When η-AuSn4 (110) [Ccce] (11.5-Å-thick slab) is calculated with r²SCAN+rVV10 (remark: doubtful), the D(E) averaged from about 0.2 eV below to about 0.2 eV above EF is 0.390 states/eV per atom.
We ran r²SCAN on AgAl3 [P-6m2] and found that its D(E) averaged from about 0.2 eV below to about 0.2 eV above EF is 0.355 states/eV per atom.
When the (100) surface of Co2NiSi6 [I4/mmm] (5.7 Å film) is calculated with GGA-PBE, the D(E) averaged from about 0.2 eV below to about 0.2 eV above EF is 0.524 states/eV per atom.
When Cu3Pt [Pm-3m] is calculated with WC, the D(E) averaged from about 0.2 eV below to about 0.2 eV above EF is 0.444 states/eV per atom and the ⟨vF⟩ is 5.926 10⁵ m/s.
When CuPt-ordered In0.5Ga0.5Sb (11-20) (6.7-Å-thick slab) is calculated with GGA-PBEsol (remark: doubtful), the D(E) averaged from about 0.2 eV below to about 0.2 eV above EF is 0.071 states/eV per atom.
When tetragonal Ba122 [I4/mmm] is calculated with GGA-PBEsol, the D(E) averaged from about 0.2 eV below to about 0.2 eV above EF is 0.628 states/eV per atom.
We ran LDA on the (001) surface of Pd4Se [P-421c] (11.3 Å film) and found that its D(E) averaged from about 0.2 eV below to about 0.2 eV above EF is 0.642 states/eV per atom.
We ran GGA-PBE on CsLaSi4 (110) [C222_1] (6.7-Å-thick slab) (remark: doubtful) and found that its D(E) averaged from about 0.2 eV below to about 0.2 eV above EF is 0.310 states/eV per atom.
When rocksalt hafnium carbide (001) (16.1-Å-thick slab) is calculated with GGA-PBEsol, the D(E) averaged from about 0.2 eV below to about 0.2 eV above EF is 0.130 states/eV per atom.
We ran r²SCAN on Ni2InBi (100) [Pmn2_1] (4.1-Å-thick slab) and found that its D(E) averaged from about 0.2 eV below to about 0.2 eV above EF is 0.736 states/eV per atom.
When Mg3Sn (0001) [P6_3/mmc] (5.2-Å-thick slab) is calculated with GGA-PBEsol (remark: doubtful), the D(E) averaged from about 0.2 eV below to about 0.2 eV above EF is 0.556 states/eV per atom.
When the (0001) surface of Cu3Sn [P63/mmc] (4.3 Å film) is calculated with GGA-PBEsol, the D(E) averaged from about 0.2 eV below to about 0.2 eV above EF is 0.509 states/eV per atom.